Within DFT-r2SCAN, Co diffusing interstitially in rhombohedral lanthanum aluminate (path: the lowest for long-range travel, charge 0) (remark: rough, as the host's stress is far from linear; a rival form or path lies close; depends on the cell's size; not checked against measurements) is found to have a migration volume (positive if pressure raises the barrier) of 5.4 Å^3.
Within DFT-r2SCAN, S diffusing interstitially in α-quartz germanium dioxide (path: the lowest for long-range travel along one line, charge 0) (remark: a rival form or path lies close; not checked against measurements) is found to have a migration volume (positive if pressure raises the barrier) of -8.1 Å^3, a dE_m/dε for in-plane biaxial strain, (001) plane (ε > 0 in tension) of 78 meV/%, a (∂Em/∂ε)_min over orientations, uniaxial stress along [100], tension positive of 24 meV/% and a maximum strain derivative of the migration barrier over orientations, uniaxial stress along [100] (tensile strain positive) of 28 meV/%.